Simulation summary

Crystal, Space group, System, Theory, Remark, Principal ¹⁷⁷Hf hyperfine value (smallest in size) [MHz], Principal ¹⁷⁷Hf hyperfine value (middle in size) [MHz], Principal ¹⁷⁷Hf hyperfine value (largest in size) [MHz]
HfO2, Pca21, "Ti on Hf's site, charge +2, spin 1, about C1 symmetry, nucleus: Hf with 7 O at 2.02 to 2.28 Å, 2.28 Å from the atom with the most spin", HSE06, "hardly checked against measurements for such a metal; a lower, rearranged state exists; the electron may be partly the host's own; the isotropic part lacks core polarization", -6.33, -6.80, -7.54